Calculated properties

| crystal | symmetry | case | theory | remark | work function [eV] | measured |
|---|---|---|---|---|---|---|
| InPb4Te5 | I4/mmm, #139 | (100) surface, 4.5 Å film | r²SCAN+SOC | - | 4.08 | - |
| ThReB4 | Cmmm, #65 | (010) surface, 9.5 Å film | r2SCAN | - | 3.12 | - |
| MnFeNi2 | Pmmm, #47 | (110) surface, 6.0 Å film | LDA | not the ground state | 4.81 | - |
| TiW | Cmmm, #65 | (100) surface, 11.0 Å film | rev-vdW-DF2 | - | 3.76 | - |
| TiPdSi2 | Pmc21, #26 | (010) surface, 9.5 Å film | PBEsol | - | 4.71 | - |
| Mo | Im-3m, #229 | (111) surface, 4.5 Å film | PBE | doubtful | 3.87 | work function = 4.55 eV (bcc, single crystal, (111) face) |
| MnP-type PtSi | - | (100) surface, 11.3 Å film | PBE | - | 4.96 | PtSi (Pnma): work function = 4.97 eV |
| VMoC | I-4m2, #119 | (100) surface, 8.3 Å film | LDA | - | 4.71 | - |
| IrSi2 | Fm-3m, #225 | (111) surface, 16.4 Å film | vdW-DF-C09 | - | 5.05 | - |
| Mn2Fe2Co | C2/m, #12 | (100) surface, 11.5 Å film | RPBE | - | 3.51 | - |
| LaCu2Sn2 | P4/nmm, #129 | (100) surface, 6.7 Å film | PBEsol | - | 4.02 | - |
| TaNbCN | R3m, #160 | (11-20) surface, 7.8 Å film | PBEsol | - | 3.96 | - |
| hexagonal close-packed Y | - | (11-20) surface, 9.0 Å film | rev-vdW-DF2 | - | 3.19 | Y (hcp, P63/mmc): work function = 3.1 eV (polycrystal) |
| RuPdGe2 | Pmn21, #31 | (010) surface, 11.6 Å film | PBE | - | 4.69 | - |
| W2C | Pbcn | (001) surface, 10.4 Å film | PBEsol | - | 4.03 | W2C (phase not stated): work function = 4.58 eV (Richardson constant 190 A/cm2K2) |
| TiSnSe2Te2 | Pm, #6 | free-standing 2D crystal, 2 layers | LDA | doubtful | 5.63 | - |
| B1 InN | - | (001) surface, 11.6 Å film | PBEsol | doubtful | 4.29 | - |
| PtPd2Hg | C2/m, #12 | (010) surface, 8.7 Å film | PBE | - | 4.80 | - |
| half-Heusler LuPtBi | - | (110) surface, 11.8 Å film | PBE | - | 3.78 | - |
| ordered Sc0.8In0.2N | C2/m, #12 | (100) surface, 4.6 Å film | LDA | - | 3.94 | - |
| Zr3CN | - | (0001) film, about 10 Å thick | PBE | - | 4.54 | - |
| ZnGa2S4 | - | Cu on the Zn site (Cu_Zn) in a sheet, 1 in 4 | r²SCAN+D4 | - | 5.04 | - |
| TiVGe2Si2 | F222, #22 | (110) surface, 8.4 Å film | PBE | - | 4.10 | - |
| CoNiGeSi | Pmn21 | (010) surface, 10.5 Å film | PBEsol | - | 4.79 | - |
| 4H-Cu | P63/mmc | (0001) surface, 10.3 Å film | RPBE | - | 4.74 | Cu (Fm-3m): work function = 4.59 eV |
| Pb3S2Se | Immm, #71 | (001) surface, 6.3 Å film | LDA | - | 4.24 | - |
| Ba2SrSi6 | P-3m1 | (11-20) surface, 4.0 Å film | PBEsol | - | 3.58 | - |
| hexagonal HfB2 | - | (11-20) surface, 7.8 Å film | PBEsol | - | 4.32 | HfB2 (P6/mmm): work function = 3.85 eV |
| ZrC | - | (110)-oriented film, about 8 Å thick, with Hf for the outermost Zr | PBEsol | - | 3.77 | - |
| TaNbP2 | Imm2 | (010) surface, 5.0 Å film | LDA | - | 4.58 | - |
| RbHg2 | Imma, #74 | (100) surface, 10.6 Å film | PBEsol | - | 2.81 | - |
| HfSnTe2Se2 | - | free-standing 2D crystal | PBE | doubtful | 5.41 | - |